## low-density a-InGaZnO4 model with ρ = 4.75 g·cm⁻³, Ga atom (bonded to 5 O at 1.84 to 2.07 Å), no defects, quench #5
r²SCAN with semicore states results
remark: such values missed their lab check; a learned potential made the glass
quadrupole coupling C_Q of ⁷¹Ga: -10.5 MHz